Within rVV10, In₃HfN₄ [Pm3̄m, #221] is found to have a density of states within about 0.2 eV of the Fermi level of 0.279 states/eV per atom.
Within HSE12s+SOC, CaBaSb [P4/nmm, #129] is found to have a density of states within about 0.2 eV of the Fermi level of 1.418 states/eV per atom.